First-principles data

DFT-r2SCAN gives gadolinium platinum germanide (GdPtGe) (Pnma, No. 62) a computed band gap of 0.00 eV.
DFT-r2SCAN gives zirconium aluminum carbide (Zr4Al3C6) (R3m, No. 160) a computed band gap of 0.00 eV.
DFT-r2SCAN predicts that NbCu4Al8 (I4/mmm) has a computed band gap of 0.00 eV.
DFT-HSE06 gives ScAlCO (P3m1, No. 156) a computed band gap of 2.08 eV.